Calculated properties

With SCAN, we obtain for NaLiMnBr2Cl2 (Pm) (remark: doubtful: it includes the strain energy of another functional's geometry) an energy relative to the composition-weighted average of Li2MnBr2Cl2 and Na2MnBr2Cl2 in their Pmm2 forms of -1.748 meV atom⁻¹.